Calculated properties

Compound  Functional  Remark  Eth (thermochemical, 0 K) [eV]
SiClBr2 + H⁻ channel of DEA to gaseous SiHClBr2  CCSD(T)//ωB97X-D3(BJ)  not checked against measurements  3.10
gas-phase dissociative ionization e⁻ + Al(iBu)3 → Al(iBu)2⁺ + iBu + 2 e⁻  PBE0-D3(BJ)//ωB97X-D3(BJ)  not checked against measurements  8.79
gas-phase dissociative ionization e⁻ + InMe(OH2) → InMe + H2O⁺ + 2 e⁻  r²SCAN-D4//ωB97X-D3(BJ)  not checked against measurements  12.62
gas-phase reaction e + AuS → S⁺ + Au + 2e  CCSD(T)//ωB97X-D3(BJ)  not checked against measurements; includes a large, rough spin-orbit shift  12.91